First-principles data

Formula & Symmetry & System & Functional & Calculated max. energy gap near EF [eV] & Calculated occupied-unoccupied gap [eV] \\
\hline
orthorhombic ordered Cd0.5Hg0.5Se0.25Te0.75 & No. 38 & - & HSE06 hybrid DFT & 0.461 & 0.461 \\
orthorhombic ZnBiInS4 & No. 74 & neutral sulfur monovacancy (next to 1 Bi, 2 In and 1 Zn), 28-atom simulation cell & RS-DDH & 1.816 & 1.816 \\